We ran r²SCAN on KAg2SbS4 in I-42m, tetragonal and found that its cohesive energy per atom is 3.11 eV per atom.
We ran r2SCAN+rVV10 on perite PbBiO2Cl and found that its cohesive energy per atom is 4.03 eV per atom.
When AgTe in Pnma is calculated with r2SCAN+rVV10, the cohesive energy per atom is 2.89 eV per atom.
When GdPdBi in F-43m, cubic is calculated with r2SCAN+rVV10, the cohesive energy per atom is 4.78 eV per atom.